Simulation summary

formula; case; theory; remark; result
(101) surface of α-cristobalite SiO2 with a single-silanol density of 4.9 nm⁻²; "C atom (in C4H9AlO; bonded to O and 2 C) of the adsorbed product of the step O-AlMe(OiPr)* + H → O-AlMe(OCMe2)* + H2 (earlier: AlMe2(OiPr) monomer binds at O-H and loses Me as CH4), at a coverage of 0.61/nm²"; PBEsol ΔSCF on r²SCAN+rVV10 geometries; "not checked against measurements; the product may have lower forms; about the mean of a spin-split line"; carbon 1s core-electron binding energy shift (ΔCEBE) relative to C bonded to H, O and 2 C in gaseous (CH3)2AlOCH(CH3)2 -0.61 eV
Ru(0001) with one hcp-bound O atom per four top-layer Ru atoms (2×2 periodicity); C atom (bonded to 2 O and C) of intact adsorbed acetic acid, at a coverage of 0.99/nm²; PBEsol ΔSCF on r²SCAN+rVV10 geometries; not checked against measurements; ΔBE(C 1s) vs. C bonded to 2 O and C in AcOH(g) after adding Φ of the adsorbate-free surface -2.29 eV
Co(0001) (clean surface); C atom (bonded to 3 H and C) of intact adsorbed acetic acid, at a coverage of 1.19/nm²; RPBE ΔSCF on r²SCAN+rVV10 geometries; "not checked against measurements; the hole is probably overscreened in this small cell"; ΔBE(C 1s) vs. C bonded to 3 H and C in AcOH(g) after adding Φ of the adsorbate-free surface -0.70 eV
clean monoclinic HfO2(-111) surface; C atom (bonded to 2 H, C and S) of intact adsorbed EtSH, at a coverage of 0.76/nm²; r²SCAN ΔSCF on r²SCAN+rVV10 geometries; "not checked against measurements; at best metastable, as a reacted form is lower"; "core-level C 1s binding-energy shift (relative to C bonded to 2 H, C and S in gaseous EtSH) -0.60 eV; initial-state part of the C 1s shift (relative to C bonded to 2 H, C and S in gaseous EtSH) 0.83 eV; final-state (screening) part of the C 1s shift (relative to C bonded to 2 H, C and S in gaseous EtSH) -1.43 eV"
clean (100) surface of silicon with p(2×2) ordering of buckled dimers; C atom (bonded to 2 C and N) of intact adsorbed aniline, at a coverage of 0.85/nm²; PBEsol ΔSCF on r²SCAN+rVV10 geometries; "not checked against measurements; less sure, as electrons probably drifted into a level that the hole pulls down"; C 1s binding energy shift vs. C bound to N and 2 C in gaseous aniline -0.54 eV
non-crystalline Al2O3 carrying 7.2 OH per nm² of surface; "C atom (bonded to 3 H and N; one of 4 alike) of intact adsorbed SiH2(NMe2)2, at a coverage of 0.90/nm²"; PBEsol ΔSCF on r²SCAN+rVV10 geometries; "not checked against measurements; one small patch, and a learned potential made the glass; the surface is metastable, as it has a lower form"; core-level C 1s binding-energy shift (relative to C bonded to 3 H and N in gaseous SiH2(NMe2)2) -0.23 eV
Mo(110) (clean surface); "C atom (bonded to 3 H and Si; one of 3 alike) of intact adsorbed SiMe3(NMe2), at a coverage of 0.89/nm²"; RPBE ΔSCF on r²SCAN+rVV10 geometries; "not checked against measurements; at best metastable, as a reacted form is lower"; C 1s binding energy plus the adsorbate-free surface's work function, minus the 1s binding energy of C bonded to 3 H and one Si in gas-phase Me3SiNMe2 -0.84 eV
bare Ir(111); "C atom (in C9H15Pt; bonded to 3 C and Pt) of the adsorbed product of the step Pt(MeCp)Me3 → C9H15Pt* + H* (Pt(MeCp)Me3 dissociates at a C-H bond of the ring's methyl), coverage 0.98 per nm²"; RPBE ΔSCF on r²SCAN+rVV10 geometries; "not checked against measurements; the product may have lower forms"; core-level C 1s binding-energy shift (relative to C bonded to 3 C and Pt in gaseous Pt(MeCp)Me3, after adding the adsorbate-free surface's work function) -0.08 eV
clean surface of InGaZnO4 in the amorphous phase; "C atom (bonded to 3 H and C; 0.9 Å above the adsorbate-free surface's top heavy atom) of intact adsorbed Si(OEt)4, at a coverage of 0.86/nm²"; HSE06 ΔSCF on r²SCAN+rVV10 geometries; "not checked against measurements; one small patch, and a learned potential made the glass; at best metastable, as a reacted form is lower"; core-level C 1s binding-energy shift (relative to C bonded to 3 H and C in gaseous Si(OEt)4) 0.43 eV
bare RuAl(110); "C atom (in C14H17Ru; bonded to H and 2 C, and to 2 Ru of the surface) of reacted Ru(EtCp)2 (split into C14H17Ru (on Al and Ru) and H (on Ru)), coverage 1.00 per nm²"; PBEsol ΔSCF on r²SCAN+rVV10 geometries; "not checked against measurements; other products may be lower"; C 1s chemical shift ΔEb against C with H, 2 C and Ru neighbours (the heavy ones at 1.43, 1.43 and 2.18 Å) in Ru(EtCp)2 vapour, corrected by adding the work function of the adsorbate-free substrate -0.40 eV